{"compound": "orthorhombic GeMoTi", "space_group": "Pnma", "system": "at p = 7.5 GPa", "method": "r2SCAN meta-GGA", "electronic density of states near the Fermi level (within about 0.4 eV) [states/eV per atom]": 0.480}
{"compound": "rhombohedral As4Te3", "space_group": "R-3m", "system": "under uniaxial strain of +1.5% in the [0001] direction", "method": "BEEF-vdW", "remark": "doubtful: the k-mesh, or the interpolation on it, may be too coarse", "electronic density of states near the Fermi level (within about 0.4 eV) [states/eV per atom]": 0.201}
{"compound": "Ta4Se3S5", "space_group": "R3m", "method": "rVV10", "electronic density of states near the Fermi level (within about 0.4 eV) [states/eV per atom]": 0.493, "modulus of rigidity (Hill average) [GPa]": 21.74, "isotropic Young's modulus in the Voigt–Reuss–Hill (VRH) scheme [GPa]": 56.03, "E − E(Cm order, 58% unlike pairs) [meV atom⁻¹]": 1.848, "ν_VRH": 0.288}
{"compound": "tetragonal BaLa5Te8", "space_group": "I-4", "method": "WC", "electronic density of states near the Fermi level (within about 0.4 eV) [states/eV per atom]": 0.729}
{"compound": "Sc3RhCo2", "space_group": "P4/mmm", "method": "rMS-RPBEl", "remark": "doubtful: the cells may be in different spin or electronic states, so their differences needn't come from the stated change", "electronic density of states near the Fermi level (within about 0.4 eV) [states/eV per atom]": 0.464}
{"compound": "Fe3CoPtNi7", "space_group": "Pmmm", "method": "DFT (PBEsol)", "electronic density of states near the Fermi level (within about 0.4 eV) [states/eV per atom]": 0.850, "spin polarization around the Fermi energy [%]": -55.32, "modulus of rigidity (Hill average) [GPa]": 113.1, "isotropic Young's modulus in the Voigt–Reuss–Hill (VRH) scheme [GPa]": 290.9, "maximum site-projected spin moment [μ_B]": 2.891, "ν_VRH": 0.286}
{"compound": "Al3S4", "space_group": "Fd-3m", "method": "HSE06 hybrid DFT", "electronic density of states near the Fermi level (within about 0.4 eV) [states/eV per atom]": 0.214}
{"compound": "Nb15In", "space_group": "Pm-3m", "system": "+1.5% shear strain between [001] and [110]", "method": "r2SCAN meta-GGA", "electronic density of states near the Fermi level (within about 0.4 eV) [states/eV per atom]": 1.065, "strain-induced change in total energy [meV atom⁻¹]": 0.441, "shearing stress [GPa]": 0.479}